| Formula | Space group | Case | Theory | Remark | Result | experiment |
|---|---|---|---|---|---|---|
| (1 1 0)-oriented MoV surface | P4/nmm, No. 129 | slab thickness = 10.8 Å | MS-B86bl | - | calculated Eg 0.00 eV | - |
| GeTa2 | I4/mcm, No. 140 | tin substitutional on germanium, 12.5% Sn doping | GGA-PBEsol | - | average DOS within approximately ±0.4 eV of the Fermi level 0.614 states/eV per atom | - |
| FeMg4Rh5 | P4/mmm, No. 123 | - | r²SCAN | - | average DOS within approximately ±0.2 eV of the Fermi level 0.411 states/eV per atom; spin polarization P close to the Fermi level 2.06 %; largest atomic spin magnetic moment 3.475 μ_B | - |
| B14W13Zr | C2, No. 5 | - | r²SCAN | - | average DOS within approximately ±0.4 eV of the Fermi level 0.350 states/eV per atom | - |
| Co2Ga5Sr | Immm, No. 71 | - | GGA-PBEsol | - | lowest zone-center optical phonon frequency (negative if imaginary) 47.41 cm-1 | - |
| (0 1 0)-oriented AlAs5Ga4 surface | Cm, No. 8 | slab thickness = 8.1 Å | r²SCAN+D3(BJ) | doubtful: it includes the strain energy of another functional's geometry | surface energy σ 0.88 J m⁻² | - |
| Fe6Mn3Ni2Pd | P4mm, No. 99 | germanium substitutional on nickel (next to 8 Fe and 4 Mn), 1/8 substitution | r²SCAN+rVV10 | doubtful | total spin magnetic moment of the cell 118.3 μ_B | - |
| Cu2Rb2STe | Amm2, No. 38 | neutral rubidium monovacancy (next to 4 Cu, 4 S and 1 Te), 36-atom host supercell | r²SCAN | - | average nearest-neighbor outward relaxation at the defect site 0.101 Å; maximum displacement of a host atom from its unrelaxed position 0.248 Å | - |
| perovskite CoF3Na | - | - | r²SCAN | not the ground state | calculated Eg 1.32 eV | - |
| (10-11)-oriented CHf2N4 surface | P-3m1, No. 164 | slab thickness = 5.7 Å | HISS+SOC | - | calculated Eg 4.44 eV | - |
| Co2Ti5 | P-1, No. 2 | tantalum substitutional on titanium (12-fold site), 1/20 substitution | MS-B86bl | doubtful: it includes the strain energy of another functional's geometry | substitution energy 0.44 eV | - |
| (0 1 0)-oriented BGa4NP4 surface | Cm, No. 8 | slab thickness = 5.4 Å | WC | doubtful: it includes the strain energy of another functional's geometry | surface energy σ 0.88 J m⁻² | - |
| Nb2S8WZr | Pmm2, No. 25 | - | r²SCAN+D3(BJ) | - | average DOS within approximately ±0.4 eV of the Fermi level 0.489 states/eV per atom | - |
| Pd5AgSi | P4/mmm | Cd substituting for Ag, 1 in 4 | r²SCAN+SOC | doubtful: it includes the strain energy of another functional's geometry | substitution energy -1.00 eV | - |
| Al2BGa2P5 | Cm, No. 8 | - | r²SCAN | - | formation energy -0.48 eV atom⁻¹ | - |
| H4Li4OS3 | Pm, No. 6 | - | HSE | - | average nearest-neighbor distance for oxygen atoms 0.968 Å; average nearest-neighbor distance for sulfur atoms 1.337 Å | - |
| Hf2Zr3Ti5Zn10 | I4mm | - | r²SCAN+rVV10 | - | average DOS within approximately ±0.4 eV of the Fermi level 0.544 states/eV per atom; mixing energy relative to HfZr4Zn5 and HfTi4Zn5 in the P4/mmm structure 10.43 meV per atom | - |
| CsLiMnTe2 | I-4m2, No. 119 | copper substitutional on manganese, 1/5 substitution | PET-OMat-S (machine-learned potential) | not the ground state | substitution energy 0.39 eV | - |
| Cs4Li4S3Se | Cm, No. 8 | - | r²SCAN | - | formation energy -1.22 eV atom⁻¹ | - |
| CdFr2Te2 | Ibam, No. 72 | indium substitutional on cadmium, 1/6 substitution | HSE | - | substitution energy 0.96 eV | - |
| Ag3AsS4 | Pmn21 | (100) surface, 7.7 Å film | HSE | - | average nearest-neighbor distance 2.291 Å; height difference between the highest and lowest nuclei in the film 7.595 Å; shortest interatomic contact 2.142 Å | - |
| (11-20)-oriented Co3NiPd3 surface | R3m, No. 160 | slab thickness = 6.5 Å | vdW-DF2 | - | average DOS within approximately ±0.2 eV of the Fermi level 1.244 states/eV per atom; spin polarization P close to the Fermi level -69.84 %; largest atomic spin magnetic moment 1.984 μ_B | - |
| AgBr3Mn | C2/m, No. 12 | neutral silver monovacancy, 30-atom supercell, referenced to the pure elements | LDA | doubtful: it includes the strain energy of another functional's geometry | formation enthalpy 0.21 eV | - |
| Cl4FePd | I-4, No. 82 | neutral iron antisite on the palladium site, 24-atom host supercell | HSE | doubtful: the result may owe much to the strain of another method's geometry | calculated largest gap near EF 1.486 eV; calculated electronic gap between occupied and empty levels 1.486 eV | - |
| YB6 | Pm-3m | - | r²SCAN | - | average DOS within approximately ±0.4 eV of the Fermi level 0.116 states/eV per atom | - |
| AlGeTa6 | Pm-3, No. 200 | - | GGA-PBEsol | - | average DOS within approximately ±0.4 eV of the Fermi level 1.054 states/eV per atom | - |
| zircon-type O4SiZr | - | lithium substitutional on silicon, 1/6 substitution | HSE | - | calculated largest gap near EF 3.936 eV; calculated electronic gap between occupied and empty levels 0.000 eV; total spin magnetic moment of the cell 3 μ_B; largest atomic spin magnetic moment 0.551 μ_B | undoped O4SiZr (body-centred tetragonal, I41/amd): band gap = 6.5 eV (approximate experimental value) |
| (11-20)-oriented CGe2Si7 surface | R3m, No. 160 | slab thickness = 3.7 Å | r²SCAN | - | E_vac − E_CBM 4.62 eV | - |
| Ba2CuPPd6 | R-3m, No. 166 | silver substitutional on copper, 1/4 substitution | r²SCAN | - | a-axis lattice constant 6.888 Å; unit cell dimension c 15.27 Å; mean distance between the dopant and its 6 nearest neighbours 2.587 Å; atomic volume change ΔΩ/Ω0 1.582 % | - |
| Ba4NiO6 | R-3c, No. 167 | neutral interstitial nickel, 44-atom supercell, referenced to the pure elements | r²SCAN | - | formation enthalpy 1.09 eV | - |
| Al12W | Im-3, No. 204 | - | HSE | doubtful | average DOS within approximately ±0.4 eV of the Fermi level 0.254 states/eV per atom | - |
| Mo3S4Se4V | Imm2, No. 44 | iron substitutional on molybdenum (next to 4 S and 2 Se), 1/6 substitution | HISS | - | average DOS within approximately ±0.4 eV of the Fermi level 0.016 states/eV per atom | - |